1. amorphous 3:2:1 indium-gallium-zinc oxide, O atom (neighbours Ga at 1.92 Å (which has 5 O), In at 2.17 Å (6 O), In at 2.20 Å (5 O), In at 2.32 Å (5 O)), pristine structure from quench run 1, 1 eV line broadening, absolute energy scale set by the measured peak of ZnO: r2SCAN with a full core hole (remark: such values missed their lab check; a learned potential made the glass) onset of the O K-edge absorption (where the cross-section reaches 0.25 Mb) 532.04 eV, centroid of the O K-edge absorption (over 528 to 548 eV) 538.43 eV, peak energy of the O K-edge absorption (1st of 2 peaks) 533.6 eV, peak energy of the O K-edge absorption (2nd of 2 peaks) 538.3 eV
2. amorphous InGaZnO4 of low density (5.53 g/cm³), O atom (neighbours Zn at 1.96 Å (which has 4 O), Zn at 2.14 Å (4 O), In at 2.14 Å (6 O), In at 2.21 Å (3 O); 2.95 Å from the defect) at an O vacancy (charge 0; the missing O was bonded to 2 In and 1 Zn; nearest metals In at 1.6 Å, In at 1.9 Å, Zn at 3.4 Å, Zn at 3.4 Å and Zn at 3.5 Å), 1 eV broadening, energy scale calibrated to ZnO's measured peak: r2SCAN with a full core hole (remark: such values missed their lab check; a learned potential made the glass) onset of the O K-edge absorption (where the cross-section reaches 0.25 Mb) 531.69 eV, centroid of the O K-edge absorption (over 528 to 548 eV) 538.03 eV, peak energy of the O K-edge absorption (the only peak) 533.7 eV
3. a-In-Ga-O (cation ratio In:Ga = 1:5), O atom (neighbours Ga at 1.83 Å (which has 4 O), Ga at 1.84 Å (4 O), In at 2.19 Å (6 O)), pristine structure from quench run 6, 1 eV line broadening, absolute energy scale set by the measured peak of ZnO: LAK with a full core hole on r2SCAN geometries (remark: such values missed their lab check; a learned potential made the glass) onset of the O K-edge absorption (where the cross-section reaches 0.25 Mb) 532.52 eV, centroid of the O K-edge absorption (over 528 to 548 eV) 538.57 eV, peak energy of the O K-edge absorption (1st of 2 peaks) 534.7 eV, peak energy of the O K-edge absorption (2nd of 2 peaks) 545.4 eV
4. amorphous In-Ga oxide (In:Ga = 1:1), mean spectrum of 64 random O atoms, defect-free, 1 eV broadening, energy scale calibrated to ZnO's measured peak: r2SCAN with a full core hole (remark: such values missed their lab check; a learned potential made the glass) onset of the O K-edge absorption (where the cross-section reaches 0.25 Mb) 531.98 eV, centroid of the O K-edge absorption (over 528 to 548 eV) 538.54 eV, peak energy of the O K-edge absorption (1st of 2 peaks) 534.3 eV, peak energy of the O K-edge absorption (2nd of 2 peaks) 538.0 eV
5. a-In-Zn-O (cation ratio In:Zn = 1:5), O atom (neighbours Zn at 1.91 Å (which has 4 O), Zn at 1.97 Å (4 O), Zn at 2.02 Å (4 O), In at 2.25 Å (6 O)), pristine structure from quench run 1, 1 eV line broadening, absolute energy scale set by the measured peak of ZnO: r2SCAN with half a core hole (remark: such values missed their lab check; a learned potential made the glass) onset of the O K-edge absorption (where the cross-section reaches 0.25 Mb) 532.02 eV, centroid of the O K-edge absorption (over 528 to 548 eV) 538.76 eV, peak energy of the O K-edge absorption (1st of 4 peaks) 534.2 eV, peak energy of the O K-edge absorption (2nd of 4 peaks) 537.1 eV, peak energy of the O K-edge absorption (3rd of 4 peaks) 539.5 eV, peak energy of the O K-edge absorption (4th of 4 peaks) 546.8 eV
6. amorphous 5:1:3 indium-gallium-zinc oxide, O atom (neighbours Ga at 1.93 Å (which has 4 O), Zn at 2.09 Å (5 O), In at 2.15 Å (5 O), In at 2.18 Å (6 O)), pristine structure from quench run 2, 1 eV line broadening, absolute energy scale set by the measured peak of ZnO: LAK with a full core hole on r2SCAN geometries (remark: such values missed their lab check; a learned potential made the glass) onset of the O K-edge absorption (where the cross-section reaches 0.25 Mb) 532.19 eV, centroid of the O K-edge absorption (over 528 to 548 eV) 538.28 eV, peak energy of the O K-edge absorption (1st of 3 peaks) 534.4 eV, peak energy of the O K-edge absorption (2nd of 3 peaks) 536.4 eV, peak energy of the O K-edge absorption (3rd of 3 peaks) 539.5 eV
7. amorphous In-Zn oxide (In:Zn = 1:2), O atom (of a hydroxyl; neighbours Zn at 1.89 Å (which has 4 O), Zn at 1.94 Å (4 O), Zn at 2.05 Å (4 O); H at 1.060 Å; 1.06 Å from the defect) at interstitial H (charge +1; as a hydroxyl; nearest metals Zn at 2.4 Å, Zn at 2.4 Å, Zn at 2.5 Å, Zn at 2.6 Å and In at 2.6 Å), 1 eV broadening, energy scale calibrated to ZnO's measured peak: r2SCAN with a full core hole (remark: such values missed their lab check; a learned potential made the glass) onset of the O K-edge absorption (where the cross-section reaches 0.25 Mb) 533.47 eV, centroid of the O K-edge absorption (over 528 to 548 eV) 539.97 eV, peak energy of the O K-edge absorption (1st of 3 peaks) 538.0 eV, peak energy of the O K-edge absorption (2nd of 3 peaks) 540.1 eV, peak energy of the O K-edge absorption (3rd of 3 peaks) 546.6 eV
8. a-Ga-Zn-O (cation ratio Ga:Zn = 1:2), O atom (neighbours Ga at 1.82 Å (which has 4 O), Ga at 1.89 Å (4 O), Zn at 2.00 Å (4 O)), pristine structure from quench run 5, 1 eV line broadening, absolute energy scale set by the measured peak of ZnO: r2SCAN with a full core hole (remark: such values missed their lab check; a learned potential made the glass) onset of the O K-edge absorption (where the cross-section reaches 0.25 Mb) 532.50 eV, centroid of the O K-edge absorption (over 528 to 548 eV) 538.69 eV, peak energy of the O K-edge absorption (1st of 3 peaks) 535.8 eV, peak energy of the O K-edge absorption (2nd of 3 peaks) 540.6 eV, peak energy of the O K-edge absorption (3rd of 3 peaks) 544.3 eV